Crystal & Symmetry & Case & Method & Result & experimental value \\
\hline
tetragonal ditungsten boride & No. 140 & -0.75% uniaxial strain along [001] & LDA & density of states N(E) averaged over approximately EF ± 0.2 eV 0.596 states/eV per atom & - \\
PtNi7 & P-6m2 & +1.2% biaxial strain in the (0001) plane & r2SCAN+rVV10 & density of states N(E) averaged over approximately EF ± 0.2 eV 1.484 states/eV per atom; near-EF spin polarization -79.42 %; largest local spin magnetic moment μ_spin 0.841 μB & - \\
scheelite strontium tungstate & No. 88 & - & r2SCAN & lattice constant a 5.446 Å; c lattice constant 11.94 Å; ρ 6.294 g cm⁻³; mean distance to the closest neighbouring atom 1.927 Å; minimum first-shell distance around Sr 2.580 Å; largest Sr–ligand distance in the first coordination shell 2.617 Å & a = 5.419, c = 11.955 Å (scheelite, 303 K, X-ray powder diffraction), density = 6.354 g/cm³ (scheelite) \\
InBiO2 & C2/c & - & MACE-MPA-0 (machine-learned potential) & bulk modulus 102 GPa & - \\
tetragonal FeIn3 & No. 136 & - & PBEsol & V/N 20 A^3/atom & - \\
tetragonal Y2FeAu & No. 123 & -0.75% biaxial strain in the (001) plane & PBEsol & lattice constant a 3.381 Å; c lattice constant 7.030 Å; ρ 8.901 g cm⁻³; mean distance to the closest neighbouring atom 2.925 Å; minimum first-shell distance around Au 3.058 Å; largest Au–ligand distance in the first coordination shell 3.515 Å & - \\
orthorhombic Si3O4 & No. 55 & - & PBEsol & ΔHf -2.0 eV per atom & - \\
Cd2SnO4 & Fddd & - & PBEsol & ΔHf -1.2 eV per atom & - \\
tetragonal ZnScBi & No. 129 & - & r2SCAN & density of states N(E) averaged over approximately EF ± 0.2 eV 0.471 states/eV per atom & - \\
rhombohedral KInC2O6 & No. 148 & - & MACE-MPA-0+D3(BJ) (machine-learned potential) & softest optical mode frequency at q = 0 (negative if unstable) 98.75 1/cm & - \\
monoclinic Tl2Cu2ZrSe4 & No. 12 & +0.5% biaxial strain in the (001) plane & PBEsol & theoretical Eg 0.0 eV & - \\
monoclinic CsGaSe2 & No. 15 & - & SOGGA & theoretical lowest direct band-gap energy E_dir 2.558 eV & - \\